DFT results

At the r²SCAN + T-matrix and Boltzmann transport level, P on C's site in 3C-SiC [F-43m] (charge +1, no free-carrier scattering, 1e20 defects/cm³) (remark: this method missed its lab check on dopants that give free carriers) shows a mean phonon-defect scattering rate from the mass change alone (2 THz) of 0.031 ns⁻¹, a mean phonon-defect scattering rate from the mass change alone (3 THz) of 0.17 ns⁻¹, a mean phonon-defect scattering rate from the mass change alone (4 THz) of 0.63 ns⁻¹, a mean phonon-defect scattering rate from the mass change alone (6 THz) of 4.9 ns⁻¹, a mean phonon-defect scattering rate from the mass change alone (8 THz) of 26 ns⁻¹ and a mean phonon-defect scattering rate from the mass change alone (12 THz) of 16 ns⁻¹.